PBE run on Sb2Se3, sheet finished: ionization energy = 5.50 eV